Computed values

[r²SCAN] TiNbPd2 [Pmmm]: mean Bader charge on titanium atoms = 1.24 e, mean Bader charge on niobium atoms = 0.86 e, mean Bader charge on palladium atoms = -1.05 e
[r²SCAN] VCo6Ga [P4/mmm]: formation energy = -0.03 eV/atom
[r²SCAN] BaPo(BO3)2 [R-3]: electron density-of-states effective mass = 1.9 mₑ, effective density of states in the conduction band at 300 K = 6.7e+19 cm⁻³, energy difference between the first and second conduction bands = 1.10 eV, effective mass of a hole (m*_h) = 3.8 mₑ, effective hole mass for density of states calculations = 13 mₑ, N_v at 300 K = 1.2e+21 cm⁻³
[r²SCAN] Th2Tl [I4/mcm]: mean Bader charge on thorium atoms = 0.67 e, mean Bader charge on thallium atoms = -1.34 e
[r²SCAN] Sc2GaSn3 [I4_1/amd], 119Sn Mössbauer effect: average Mössbauer isomer shift (IS) referenced to CaSnO3 or SnO2 = 2.11 mm/s
[HSE] RbZnAuS2 [Cmme]: calculated smallest direct gap = 2.65 eV, bandgap calculated with spin–orbit coupling (SOC) = 2.40 eV, calculated direct band gap with SOC = 2.46 eV
[r²SCAN+rVV10] Rb2Pu2HfSe6 [C2/m]: mean Bader charge on rubidium atoms = 0.81 e, mean Bader charge on plutonium atoms = 1.73 e, mean Bader charge on hafnium atoms = 2.13 e, mean Bader charge on selenium atoms = -1.20 e
[r²SCAN+rVV10] C4H7N8NaO3 [P-1]: elastic stiffness C11 = 29.5 GPa, elastic stiffness C12 = 8.3 GPa, elastic stiffness C13 = 10.1 GPa, elastic stiffness C22 = 97.4 GPa, elastic stiffness C23 = 24.3 GPa, elastic stiffness C33 = 65.1 GPa
[r²SCAN] Ni2GeSi [P2_1/m]: n(Ni 3d) per atom summed over filled states = 8.9, normalized first moment of the occupied Ni 3d projected density of states about E_F = -2.82 eV, n(Ge 4s) per atom summed over filled states = 1.5, normalized first moment of the occupied Ge 4s projected density of states about E_F = -9.27 eV, n(Ge 4p) per atom summed over filled states = 2.9, normalized first moment of the occupied Ge 4p projected density of states about E_F = -4.39 eV
[HSE] Co2Ti3Sb(PO4)6 [P1]: maximum magnitude of the atomic-sphere moment μ(Co) = 2.69 μ_B, maximum magnitude of the atomic-sphere moment μ(Ti) = 0.70 μ_B
[r²SCAN] NbV3Ru6 [P2_1/m]: formation energy = -0.28 eV/atom
[r²SCAN+SOC] RaLa2PdO5 [P4/mbm]: valence-band spin splitting = 0.00 meV, α (VB spin splitting) = 0.00 eV Å, conduction-electron spin splitting = 0.00 meV, coefficient α of the linear-in-k spin splitting in the conduction band = 0.00 eV Å
[r²SCAN] FeNi [P-6m2]: n(Fe 3d) per atom summed over filled states = 6.8, normalized first moment of the occupied Fe 3d projected density of states about E_F = -2.67 eV, n(Ni 3d) per atom summed over filled states = 8.8, normalized first moment of the occupied Ni 3d projected density of states about E_F = -2.31 eV
[HSE] C10H8Br2CdN2 [Pban]: calculated smallest direct gap = 3.74 eV, bandgap calculated with spin–orbit coupling (SOC) = 3.29 eV
[r²SCAN] KAl3(SO4)2(OH)6 [R-3m]: effective mass of electrons = 0.51 mₑ
[r²SCAN+rVV10] La2InBi [Cmcm]: V_zz at the In nucleus = -11.1 ×10²¹ V/m², In quadrupolar asymmetry parameter η_Q = 0.64, unsigned quadrupole coupling constant (QCC) of In = 207 MHz, highest pure quadrupole resonance frequency of indium = 33.3 MHz, V_zz at the Bi nucleus = -7.50 ×10²¹ V/m², Bi quadrupolar asymmetry parameter η_Q = 0.08